First-principles data

Calculations on the aqueous half-reaction [VOF(OH)(H2O)3]⁺ + H⁺ + e⁻ ⇌ [VOF(H2O)4]⁺ with ωB97M-V/SMD//B3LYP-D4 with 12 explicit outer waters (remark: the method's mean absolute error on like measurements is 0.19 V) yield an E° vs SHE of 1.49 V.